According to PET-OMAD-S (machine-learned potential), Al2As2InSb (Imm2) has an arithmetic mean of the Voigt and Reuss shear moduli of 27.28 GPa and a modulus of elasticity (Hill average) of 70.43 GPa.

According to DFT-LDA, WZ AsGa (under uniaxial strain of -2.25% in the [11-20] direction) has an electron effective mass m* of 0.03 m0. Experiment gives unstrained AsGa (cubic, F-43m) an electron mass of 0.067 m_e (300 K).

According to GW (G₀W₀@PBEsol), lonsdaleite (C) (P63/mmc) (at 4 GPa) has a calculated direct band gap of 6.658 eV. Experimentally, C (diamond, Fd-3m) at ambient pressure has a smallest direct gap of 7.12 eV (onset of direct absorption, natural diamond, optical absorption).

At the SevenNet-l3i5 (machine-learned potential) level, zinc blende GeSi (F-43m) shows an arithmetic mean of the Voigt and Reuss shear moduli of 39.86 GPa, a modulus of elasticity (Hill average) of 102.4 GPa and an E − E(Cm) of 17.72 meV per atom.

According to MS2, Hf2O8PbSi (P2) has an electron effective mass m* of 0.67 m0.

At the GGA-PBEsol level, Ag2Sb (P4/nmm) shows a mean density of states in a window of roughly ±0.2 eV centred on E_F of 0.357 states/eV per atom.

According to PBE+D3(BJ), Nb3S8V (Pmm2) has a volume of 18 A^3/atom.

At the r²SCAN level, TaW2 (Fmmm) ((001) plane strained biaxially by +1.5%) shows a calculated electronic band gap of 0.0 eV.

According to GGA-PBE, tetragonal BaTiO3 (P4mm) (-1.2% uniaxial strain along [001]) has an a of 4.007 Å, a c-axis lattice parameter of 4.177 Å, a calculated density of 5.775 g/cm³, a mean nearest-neighbor separation of 2.097 Å, a shortest bond length from Ti to its first coordination sphere of 1.822 Å and a longest Ti–neighbour distance in the first coordination sphere of 2.012 Å. As measured, unstrained BaTiO3 (tetragonal, P4mm) has a = 3.994, c = 4.038 Å (phase stable 263-397 K) and a density of 5.9988 g/cm³ (single crystal, 298 K).

At the DFT-LDA level, rock salt NTi shows a mean density of states in a window of roughly ±0.2 eV centred on E_F of 0.404 states/eV per atom and a mean Fermi speed of 7.294 10⁵ m/s.

At the PBE+U level, GdMn4Si2 (Pnnm) shows a ΔH_f of -0.4 eV per atom.

At the GGA-PBE level, HfO6Zn2Zr (P4/mmm) (remark: doubtful) shows a mean density of states in a window of roughly ±0.2 eV centred on E_F of 0.230 states/eV per atom.

At the GGA-PBEsol level, half-Heusler PtSbSc shows a stiffness matrix element C44 of 67.28 GPa, a ν_VRH of 0.297, an isotropic aggregate V_P of 4.615 km/s, a polycrystalline transverse sound velocity of 2.481 km/s and a Θ_D (elastic) of 299.1 K.

According to PBE+D3(BJ), AsCd2RbSe (I-4m2) (remark: doubtful: it includes the strain energy of another functional's geometry) has a ΔH_f of -0.4 eV per atom.

According to GW (G₀W₀@PBE), Be2ClN2Y (P-6m2) ((0001) plane strained biaxially by +1.6%) has a calculated direct band gap of 3.225 eV.

At the RPBE level, PdPtTi6 (P4/mmm) shows a mean density of states in a window of roughly ±0.2 eV centred on E_F of 1.715 states/eV per atom.